Simulation summary

compound & case & method & smallest bonded Ge–Ge distance [Å] & Ge-Ge bond length (max) [Å] & distance from surface Ge to the bonded Ti atom of the adsorbate [Å] \\
\hline
clean Ge(100)-p(2×2) with buckled dimers & surface Ge atom (bonded to 3 Ge, and to Ti of the adsorbate; 0.4 Å below the adsorbate-free surface's top heavy atom) beside intact adsorbed TiCl4, surface coverage 0.78 nm⁻² & r²SCAN+rVV10 & 2.45 & 2.49 & 2.60 \\